GeSi₄C₅ (space group Cm) | HSE06@PBE | computed Eg (direct): 2.952 eV
BaMnPb₂ (space group I4/mmm) | PBEsol | mean atomic volume: 31.1 Å³/atom